First-principles data

Crystal & System & Functional & Remark & G(products) − G(reactants) at 25 °C [kJ/mol] \\
\hline
process H3PO4 + GeH2(OH)(GeH3) → H2O + P(O)(OH)2(OGeH2GeH3) in the aqueous phase & 1 mol dm⁻³ in pure water, undissociated forms, no explicit solvent & LC-ωPBE-D3(BJ)/SMD//B3LYP-D4 & checked against only a few measurements & -17.9 \\